## Zr<sub>4</sub>CrZn<sub>3</sub>(110) slab in P4/mmm, 6.9 Å film
r2SCAN meta-GGA results
remark: doubtful
net magnetic moment μ: 0.5 μ_B/atom

## ScTiCo2, (110) film, about 8 Å thick
r2SCAN meta-GGA results
remark: doubtful
net magnetic moment μ: 0.2 μ_B/atom

## CrRh5 in Cmmm, (010) surface, 5.6 Å film
r2SCAN meta-GGA results
remark: doubtful
net magnetic moment μ: 0.2 μ_B/atom

## NaFeO<sub>6</sub>I(11-20) slab in P312, 10.0 Å film
vdW-DF2 results
net magnetic moment μ: 0.2 μ_B/atom